vdW-DF predicts that tetragonal La3CuN3 in P4/mmm, #123 has an energy of formation of -1.34 eV per atom.

hybrid DFT (HSE06) predicts that trigonal TaNb3C2P2 in P3m1, #156 has an energy of formation of -0.94 eV per atom.

DFT (r2SCAN) predicts that monoclinic CaSnSi2O7 in C2, #5 has an energy of formation of -2.82 eV per atom.

DFT (r2SCAN) predicts that hexagonal LiSrAs in P63/mmc, #194 has an energy of formation of -1.22 eV per atom.

SCAN gives MgAgCu2 in P4/mmm an energy of formation of -0.05 eV per atom.

optB88-vdW predicts that tetragonal Pt5AgSi in P4/mmm, #123 has an energy of formation of -0.26 eV per atom.

RPA@PBEsol predicts that cubic MnCo7 in Fm-3m, #225 (remark: doubtful: it includes the strain energy of another functional's geometry) has an energy of formation of 0.00 eV per atom.

rVV10 predicts that trigonal HfNbSnC in P-3m1, #164 has an energy of formation of -0.57 eV per atom.

optB88-vdW predicts that monoclinic Cd4Se3Te in Cm, #8 has an energy of formation of -0.54 eV per atom.

r2SCAN+D3(BJ) gives cubic YScInGa in F-43m, #216 an energy of formation of -0.59 eV per atom.

DFT-PBEsol predicts that cubic SrZrF6 (strontium hexafluorozirconate) in Fm-3m, #225 has an energy of formation of -3.86 eV per atom.

DFT-PBEsol gives rhombohedral K4ZnSb2 in R-3m, #166 an energy of formation of -0.40 eV per atom.